Compound  Symmetry  Functional  Calculated direct gap E_g,dir [eV]
CaCN2  R-3m  HSE06@PBE  5.590